Calculated properties

| compound | system | method | remark | computed thin-slab band gap including surface states before the reaction [eV] | highest occupied orbital energy E_HOMO of the unreacted slab (vacuum level at zero) [eV] | E_LUMO of the slab vs. vacuum (before the step) [eV] | computed E_gap (thin slab, incl. surface states, TS) [eV] | computed gap between the highest occupied and lowest unoccupied levels of the reacted thin slab (surface states included, any gaseous product removed) [eV] | ε_HOMO of the product slab relative to the vacuum level after removal of any volatile product [eV] |
|---|---|---|---|---|---|---|---|---|---|
| OH-covered a-SiO2 with 4.1 OH sites per nm² | reaction O-H* + O-Sn(OMe)3* → (O)2Sn(OMe)2* + MeOH (later ligand exchange; following O-H* + Sn(OMe)4 → O-Sn(OMe)3* + MeOH; the grafted Sn is bonded to one O and one OH of the surface), computational cell spanning 1.45 nm^2 | HSE06-D3(BJ)//r2SCAN+rVV10 | one patch of a glass that a learned potential made | 5.63 | -7.70 | -2.07 | 5.51 | 5.69 | -8.13 |